First-principles data

Formula  Symmetry  Case  Functional  Remark  Result
SrCu2O3  Cmmm  N substituting for O (3-fold site), 1 in 18  HSE06  -  DOS within ~0.4 eV of EF 0.224 states/eV per atom
VMo2 (110) surface  #63  film thickness 12.0 Å  r2SCAN  -  surface formation energy 3.49 J m-2
La4BiAs2Se  #10  neutral As vacancy (site 1 of 2), 32-site supercell, all Δμ = 0 relative to the elemental phases  HSE06  doubtful: it includes the strain energy of another functional's geometry  ΔEf 4.26 eV
Sr6IrRh  #38  neutral Sr vacancy (site 2 of 4), 24-site supercell, all Δμ = 0 relative to the elemental phases  r²SCAN+D3(BJ)-ATM+SOC  doubtful: it includes the strain energy of another functional's geometry  ΔEf 2.19 eV